Simulation summary

When an atomically thin sheet of triclinic ZrS2Br2 (P-1) (layer count 2) is calculated with rev-vdW-DF2, the electron affinity is 4.82 eV. When a sheet of PtS2 (P63mc) (1 layer) is calculated with MS2, the electron affinity is 4.47 eV. We ran rev-vdW-DF2 on an atomically thin sheet of MoWS3Se (remark: doubtful) and found that its electron affinity is 4.32 eV. We ran GGA-PBEsol on the tetragonal Cu2CaGeSe4(1 0 0) surface (I-42m) (9.1 Å thick film) and found that its electron affinity is 3.96 eV. We ran GGA-PBEsol on the (100) surface of GaAlNAs (Pmn21) (6.9 Å film) and found that its electron affinity is 3.88 eV. We ran GGA-PBEsol on the tetragonal InKTe2(1 0 0) surface (I4/mcm) (12.8 Å thick film) and found that its electron affinity is 4.03 eV. When the monoclinic AuK5Cl4(0 1 0) surface (C2/m) (8.9 Å thick film) is calculated with GGA-PBEsol, the electron affinity is 1.54 eV. We ran r²SCAN on the orthorhombic RbFr4Br5(0 1 0) surface (Immm) (10.9 Å thick film) and found that its electron affinity is 1.31 eV. We ran GGA-PBEsol on the rhombohedral Cd4MgS2Te3(11-20) surface (R3m) (8.8 Å thick film) and found that its electron affinity is 4.05 eV. We ran HISS on the orthorhombic CuAsSe2(1 0 0) surface (Pna2_1) (11.4 Å thick film) (remark: doubtful: the cell's symmetry or starting geometry may have kept it from a lower structure) and found that its electron affinity is 4.49 eV. We ran r²SCAN on the (10-10) surface of Cd3S2Se (P63mc) (10.9 Å film) and found that its electron affinity is 4.35 eV. We ran vdW-DF3-opt1 on the trigonal TiSi2C3(11-20) surface (P3m1) (7.8 Å thick film) and found that its electron affinity is 4.20 eV. We ran r²SCAN on a (001) film of MgZrN2 (about 11 Å thick ({11-20} on the underlying hexagonal axes)) and found that its electron affinity is 1.76 eV. We ran HSE on the VLuO3 perovskite(0 0 1) surface (5.1 Å thick film) and found that its electron affinity is 2.59 eV. When the orthorhombic La2GeS5(1 0 0) surface (Pbam) (7.7 Å thick film) is calculated with r²SCAN, the electron affinity is 5.38 eV. We ran r²SCAN on the tetragonal AlInSrTe4(1 0 0) surface (P4/nbm) (4.1 Å thick film) and found that its electron affinity is 3.65 eV. We ran HISS on Ge replacing B (GeB) in a sheet of AgBSe2 (substitution level 1/8) (remark: doubtful) and found that its electron affinity is 4.74 eV. When the tetragonal Ga2GeS(1 1 0) surface (I-42d) (15.8 Å thick film) is calculated with HSEsol, the electron affinity is 3.81 eV. We ran r²SCAN on the (100) surface of TlAuI6 (C2/m) (7.2 Å film) and found that its electron affinity is 5.24 eV. When an atomically thin sheet of monoclinic Bi2OS2 (C2/m) (1 ML) is calculated with HSE06+D3, the electron affinity is 3.05 eV. When the monoclinic NaO2Cl(1 0 0) surface (C2/c) (5.8 Å thick film) is calculated with GGA-PBEsol, the electron affinity is 2.16 eV. We ran GGA-PBEsol on the (110) surface of Fr2NaInF6 (Fm-3m) (9.5 Å film) and found that its electron affinity is 2.76 eV. When the tetragonal SnPb3Se4(1 0 0) surface (I4/mmm) (6.1 Å thick film) is calculated with DFT-LDA, the electron affinity is 3.46 eV. We ran r2SCAN+D3(BJ)-ATM on the orthorhombic ZnCd2SeTe2(1 0 0) surface (Cmc2_1) (19.8 Å thick film) and found that its electron affinity is 3.89 eV. When the tetragonal SnCd4Se5(1 0 0) surface (I4/mmm) (8.0 Å thick film) is calculated with HSE, the electron affinity is 3.92 eV. When the (010) surface of Ba2Se3 (Cmc21) (4.4 Å film) is calculated with HSE12, the electron affinity is 2.33 eV. When a sheet of BiSbSeTe2 (R-3m) (2 layers) is calculated with HSE06+D3(BJ), the electron affinity is 4.56 eV. We ran HSE on the monoclinic Al2Ga2AsSb3(0 1 0) surface (Cm) (8.5 Å thick film) and found that its electron affinity is 3.85 eV. When the rhombohedral TiKS2(11-20) surface (R3m) (7.1 Å thick film) is calculated with HSE, the electron affinity is 1.58 eV. We ran GGA-PBEsol on the tetragonal HgAg2GeTe4(1 0 0) surface (I-42m) (12.7 Å thick film) and found that its electron affinity is 4.73 eV. We ran GGA-PBEsol on the monoclinic BiBa2SbO6(0 1 0) surface (12.0 Å thick film) and found that its electron affinity is 3.53 eV. We ran HISS on the (001) surface of YCuS2 (P212121) (18.5 Å film) and found that its electron affinity is 4.09 eV.